{"compound": "w-aluminum nitride", "system": "Tc_Al defect, spin magnetic moments of 0 and 1 μB in charge states 0 and -1, respectively, metastable in charge state -1", "method": "HSE06 + one-dimensional multiphonon theory", "remark": "from an extrapolated curve; such values missed their lab check badly, and real capture can be far faster", "electron trapping cross-section at 300 K, direct multiphonon mechanism, trap charge 0 before capture [cm²]": 9.4e-18, "electron trapping cross-section at 150 K, direct multiphonon mechanism, trap charge 0 before capture [cm²]": 1.1e-17, "electron trapping cross-section at 450 K, direct multiphonon mechanism, trap charge 0 before capture [cm²]": 1e-17, "direct multiphonon electron capture coefficient at 300 K for the defect in charge state 0 [cm³/s]": 2e-10, "apparent activation energy for thermally activated electron capture, from σ_n(T) near 300 K, capture at charge 0 [eV]": 0.00}
{"compound": "monoclinic zirconia", "system": "C_O defect, oxygen site having 4 zirconium neighbours, mean distance 2.21 Å, excess of spin-up over spin-down worth 1 μB at charge +1 and 0 μB at charge 0, charge +1 relaxed to a metastable form", "method": "HSE06 + one-dimensional multiphonon theory", "remark": "one charge is never the lowest (negative U); other routes probably dominate; depends on where the coupling is taken; such values missed their lab check badly, and real capture can be far faster", "electron trapping cross-section at 300 K, direct multiphonon mechanism, trap charge +1 before capture [cm²]": 5.1e-17, "electron trapping cross-section at 150 K, direct multiphonon mechanism, trap charge +1 before capture [cm²]": 1.8e-17, "electron trapping cross-section at 450 K, direct multiphonon mechanism, trap charge +1 before capture [cm²]": 1.7e-16, "direct multiphonon electron capture coefficient at 300 K for the defect in charge state +1 [cm³/s]": 3.4e-10, "apparent activation energy for thermally activated electron capture, from σ_n(T) near 300 K, capture at charge +1 [eV]": 0.07}